Calculated properties

At the r2SCAN on r2SCAN+rVV10 geometries level, a surface Mg atom (bonded to 5 O; 2.2 Å below the adsorbate-free surface's top heavy atom) beside intact adsorbed Si2Cl6 on bare MgO(100) (coverage 0.71 per nm²) (remark: a bond of the surface opens) shows a Bader charge of Mg (ground state) of 1.66 e and a Bader charge of Mg (with the core hole, counting its charge) of 2.26 e. According to r2SCAN with HSE06 band edges, an interstitial Ru atom in bixbyite In₂O₃ (space group Ia-3) (remark: a lower state may be missing; a further charge may be stable; the carriers may be the host's own; a charge may not be stable) has a highest stable charge of 5 e. According to RPBE//rev-vdW-DF2, breakdown of CH₂C(C)CH₂ already adsorbed on ruthenium (10-11) into CH₂CC* and CH₂* (remark: not checked against measurements) has a reaction energy (each species adsorbed separately) of -0.01 eV. According to r²SCAN, monoclinic ZrO₂, space group P21/c, with Ce substituted on 9.38% of the cation sublattice (relaxed lattice parameters and positions (zero stress), one Zr₂₉Ce₃O₆₄ SQS, no configurational averaging) (remark: not checked against measurements) has an energy relative to the polar Pca21 phase of -30.5 meV per formula unit. At the rev-vdW-DF2//r2SCAN+rVV10 level, dicobalt hexacarbonyl tert-butylacetylene adsorbed on a free sheet of graphene (adsorbed without dissociation, 0.77/nm²) (remark: not checked against measurements) shows an adsorption energy (negative if bound) of -0.72 eV. According to r²SCAN, a Ga atom (bonded to 4 O; 2.47 Å from the defect) at interstitial H (charge -1; as a hydroxyl; nearest metals Zn at 2.3 Å, Zn at 2.4 Å, Ga at 2.5 Å, Ga at 2.6 Å and In at 2.6 Å) in amorphous In-Ga-Zn-O (In:Ga:Zn = 3:1:1) (remark: not checked against measurements; a learned potential made the glass; it may ionize in a larger cell; metals trap two of the electrons, and in HSE06 such forms are almost never as stable as charge +1; without the cell's charged background, about 0.2 eV higher per unit of positive charge; with the core hole its sign may differ) has an initial-state Ga 1s binding-energy shift (relative to its element's mean in the defect-free film) of 0.06 eV and an initial-state Ga 1s binding-energy shift (relative to the same atom without the defect) of 0.10 eV. At the r²SCAN level, an O atom (bonded to 2 In, 1 Ga and 1 Zn; 3.69 Å from the defect) at interstitial H (charge +1; as a hydroxyl; nearest metals In at 2.6 Å, In at 2.7 Å, Ga at 3.0 Å, Ga at 3.1 Å and Zn at 3.1 Å) in amorphous InGaZnO4 of low density (5.24 g/cm³) (remark: such values missed their lab check; a learned potential made the glass) shows a quadrupole coupling C_Q of ¹⁷O of 1.91 MHz and a field-gradient asymmetry η of 0.60. At the ωB97M-V//ωB97X-D3(BJ) level, gaseous C3H8 (name: propane) (remark: unsure, as CCSD(T) disagrees) shows a vertical ionization energy of 11.73 eV. At the r²SCAN level, Al on Cu's site in Cu3Al (space group Pmmn) (the 2b Cu site, with the a axis shorter than b) shows a relaxation volume (192-site supercell) of 4.0 Å³, a distance from the defect atom to the nearest Cu atom of 2.52 Å and a displacement of the Al defect atom from the center of its site of 0.09 Å. According to r2SCAN on r2SCAN+rVV10 geometries, a T-phase (P42/nmc) ZrO₂ (110) film with 2 layers of metal ions and vacuum on both sides (2 O removed from each face of the 26 Å² slab cell with 2 F added for each one, indexed using cell edges of 3.6, 3.6 and 5.2 Å) (remark: not checked against measurements) has an energy of the crystal that it was cut from relative to the bulk monoclinic (P21/c) phase of 79.8 meV per cation. At the binary-encounter-Bethe (BEB) theory on Hartree-Fock orbitals with an ωB97M-V threshold level, gaseous MoCl(CO) (name: carbonylchloromolybdenum) (remark: not checked against measurements; Hartree-Fock's electronic state may differ from DFT's) shows a total electron-impact ionization cross section at 10 eV of 0.203 Å², a total electron-impact ionization cross section at 12 eV of 0.782 Å², a total electron-impact ionization cross section at 15 eV of 2.39 Å², a total electron-impact ionization cross section at 20 eV of 4.72 Å², a total electron-impact ionization cross section at 30 eV of 7.91 Å² and a total electron-impact ionization cross section at 50 eV of 10.4 Å². According to HSE, an interstitial Ta atom in β-Si₃N₄ (ground-state configuration in each charge state) (remark: not checked against measurements) has a relaxation volume (charge 0) of 3.8 Å³. According to PBEsol on r2SCAN geometries, C on O's site (2.1 Å into the amorphous HfO2 from the electrode's outer plane; nearest its centre are C at 0.0 Å, Ti at 1.9 Å and Hf at 2.0 Å) in a stack of amorphous HfO2 and amorphous SiO2 between TiN(001) electrodes with 1.7 more O per nm² (remark: atoms' shifts narrowly missed their lab check; one small model of the interface; includes a wider rearrangement of the stack) has an initial-state Ti 2p binding-energy shift caused by the defect (one atom 1.9 Å from the defect's centre) of -0.89 eV, an initial-state Hf 4f binding-energy shift caused by the defect (one atom 2.0 Å from the defect's centre) of -0.69 eV, an initial-state Hf 4f binding-energy shift caused by the defect (one atom 2.1 Å from the defect's centre) of -0.48 eV, an initial-state O 1s binding-energy shift caused by the defect (one atom 2.8 Å from the defect's centre, the lower in value of 2 sorts there) of -0.19 eV, an initial-state O 1s binding-energy shift caused by the defect (one atom 2.8 Å from the defect's centre, the higher in value of 2 sorts there) of -0.04 eV and an initial-state N 1s binding-energy shift caused by the defect (one atom 2.9 Å from the defect's centre, the lower in value of 2 sorts there) of -0.18 eV. According to HISS, interstitial F in amorphous In-Ga-Zn oxide (In:Ga:Zn = 2:1:1) (at a site where it rests at charge -1 as a fluoride ion, with F bonded to Ga at 2.10 Å, In at 2.22 Å, Zn at 2.26 Å, Fermi level at the conduction band minimum, against ½F2) (remark: a learned potential made the glass; not checked against measurements; one site in one model) has a formation energy (charge -1) of -3.90 eV. At the HSE level, vanadium replacing Si in 4H-SiC (Si_k site, net magnetic moment 1 μB when the charge is 0 and 2 μB when it is -1) (remark: such values missed their lab check) shows a relaxation energy (charge 0, from the geometry of charge -1) of 0.38 eV, a Huang Rhys factor (charge 0, from the geometry of charge -1) of 4.3, an effective phonon energy (charge 0, along the 0/-1 configuration coordinate) of 82 meV, a relaxation energy (charge -1, from the geometry of charge 0) of 0.38 eV, a Huang Rhys factor (charge -1, from the geometry of charge 0) of 4.4 and an effective phonon energy (charge -1, along the 0/-1 configuration coordinate) of 80 meV. According to ωB97X-D3(BJ), gaseous Fe(CO)3(OH2)⁺ (quartet, cation of: aquatricarbonyliron) (remark: a ground state's spin is unsure) has a highest Hirshfeld spin population on one carbonyl ligand of 0.05 and a Hirshfeld spin population on the aqua ligand of 0.05. At the CCSD(T)//ωB97X-D3(BJ) level, the reaction HfCl(NH₂)(g) → HfCl(g) + NH₂(g) (remark: not checked against measurements; the spin-orbit correction may lower a closed shell slightly too much) shows a bond dissociation energy at 0 K of 4.57 eV. At the r²SCAN level, CdTe (space group F-43m) (tensile loading in the [100] direction, uniaxial stress state) (remark: past the first instability in r2SCAN) shows a strain energy (at 32.5% tensile strain) of 340.9 meV/atom, a strain energy (at 35% tensile strain) of 394.3 meV/atom, a strain energy (at 37.5% tensile strain) of 450.2 meV/atom, a strain energy (at 40% tensile strain) of 507.9 meV/atom, a strain energy (at 42.5% tensile strain) of 566.3 meV/atom and a strain energy (at 45% tensile strain) of 623.8 meV/atom. According to r2SCAN + T-matrix and Boltzmann transport, Si replacing B in cubic BP (defect charge +1, carrier-phonon scattering not included) (remark: this method missed its lab check on dopants that give free carriers) has a lattice thermal conductivity at 300 K (1e17 defects/cm³) of 472 W/(m K), a lattice thermal conductivity at 300 K (1e18 defects/cm³) of 467 W/(m K), a lattice thermal conductivity at 300 K (1e19 defects/cm³) of 425 W/(m K), a lattice thermal conductivity at 300 K (1e20 defects/cm³) of 292 W/(m K) and a lattice thermal conductivity at 300 K (1e21 defects/cm³) of 135 W/(m K). At the B2GP-PLYP-D3(BJ)//ωB97X-D3(BJ) level, the gas-phase dissociative electron attachment e⁻ + WH2Cl2 → WH2Cl + Cl⁻ (remark: not checked against measurements) shows a thermochemical threshold energy at 0 K of 1.01 eV. According to collision-limit rate theory on ωB97M-V//ωB97X-D3(BJ), the gas-phase protolysis Cu(Me-amd) + CH3OH → Cu(CH3O) + HMe-amd (HMe-amd: N,N'-dimethylacetamidine, Me-amd: N,N'-dimethylacetamidinate) (remark: this method missed its lab check on rates; no saddle was found, and the real rate may be far lower; the pair may be trapped as a complex) has a log10 of an upper bound on the reaction probability per collision (100 °C, high-pressure limit) of -6.9, a log10 of an upper bound on the reaction probability per collision (200 °C, high-pressure limit) of -5.3, a log10 of an upper bound on the reaction probability per collision (300 °C, high-pressure limit) of -4.2 and a log10 of an upper bound on the reaction probability per collision (400 °C, high-pressure limit) of -3.5. According to HSE06 on r2SCAN+rVV10 geometries, a Ga₂S₃ monolayer (α-In₂Se₃ prototype) (under -4% biaxial strain, homogeneous polarization switching with fixed lattice constants) (remark: not checked against measurements; not at this method's own saddle) has a switching barrier of 123.04 meV per 5-atom cell. At the HSE level, w-GaN:Sc with Sc at 50% of cation sites, filling adjacent (0001) cation layers successively (Ga₂₄Sc₂₄N₄₈ periodic cell, no epitaxial constraint, relaxed lattice, free of domain walls) (remark: not checked against measurements) shows an elastic constant C11 of 276 GPa, an elastic constant C12 of 118 GPa, an elastic constant C13 of 117 GPa, an elastic constant C33 of 247 GPa and an elastic constant C44 of 63 GPa. At the r2SCAN+rVV10 level, a free-standing (11-20) film of 12 cation layers cut from wurtzite (P63mc) AlN (bare) (remark: not checked against measurements) shows an effective coordination number in cation layer 1 (counted from the surface, mean of both faces) of 3.0, an effective coordination number in cation layer 2 (counted from the surface, mean of both faces) of 4.0, an effective coordination number in cation layer 3 (counted from the surface, mean of both faces) of 4.0, an effective coordination number in cation layer 4 (counted from the surface, mean of both faces) of 4.0, an effective coordination number in cation layer 5 (counted from the surface, mean of both faces) of 4.0 and an effective coordination number in cation layer 6 (counted from the surface, mean of both faces) of 4.0.